finite-field PBEsol gives those unreacted O-H bonds that were held in place (3 per cell) around the step O-H* + ZrCl4 → O-ZrCl3* + HCl on hydroxylated m-HfO₂(1̄11) (2.3 terminal OH and 2.3 μ-OH per nm²) (in-plane cell area of 1.3 nm²) (remark: not checked against measurements; each bond is taken as a local mode) a total integrated IR intensity of their stretching bands before the step (out-of-plane polarization) of 62 km/mol.
finite-field PBEsol gives those unreacted O-H bonds that were held in place (4 per cell) around the step O-H* + O-SiH3* → (O)2SiH2* + H2 (earlier: SiH3(NiPr2) binds at O-H and loses NiPr2 as HNiPr2) on amorphous InGaZnO₄ with 6.9 OH/nm² (in-plane cell area of 1.2 nm²) (remark: not checked against measurements; one small patch, and a learned potential made the glass; each bond is taken as a local mode) a total integrated IR intensity of their stretching bands before the step (out-of-plane polarization) of 57 km/mol.
finite-field PBEsol predicts that those unreacted O-H bonds that were held in place (4 per cell) around the step O-H* + HfCp2Me2 → O-Hf(C5H5)2Me* + CH4 on α-cristobalite SiO₂(101) slab bearing 4.9 single silanols (≡Si-OH) per square nanometer of surface (in-plane cell area of 1.6 nm²) (remark: not checked against measurements; each bond is taken as a local mode) has a total integrated IR intensity of their stretching bands before the step (out-of-plane polarization) of 24 km/mol.
finite-field PBEsol gives those unreacted N-H bonds that were held in place (8 per cell) around the step O-H* + Hf(NMe2)4 → O-Hf(NMe2)3* + HNMe2 on β-Si3N4(0001) with 6.0 OH and 6.0 NH per nm² (1.5 nm² cell) (remark: not checked against measurements; the product may have lower forms; each bond is taken as a local mode) a total IR absorption intensity of these bonds' stretches in the step's product state (E-field along the surface normal) of 112 km/mol.
finite-field PBEsol gives those unreacted Si-H bonds that were held in place (14 per cell) around the step Cl* + H* → HCl(g) (with one atom from each of two neighbouring top atoms that aren't dimerised (GeH-Cl and GeH-H); each site atom also has an outer H) on otherwise H-passivated Si(001)-(2×1) surface (in-plane cell area of 2.4 nm²) (remark: not checked against measurements; each bond is taken as a local mode) a total integrated IR intensity of their stretching bands before the step (out-of-plane polarization) of 157 km/mol.
finite-field PBEsol gives those unreacted Ge-H bonds that were held in place (9 per cell) around the step GeH4(g) → GeH3* + H* (at two bonded surface atoms (bare Ge and bare Ge)) on otherwise hydrogen-terminated Ge(110) surface (in-plane cell area of 1.4 nm²) (remark: not checked against measurements; each bond is taken as a local mode) a total integrated IR intensity of their stretching bands before the step (out-of-plane polarization) of 133 km/mol.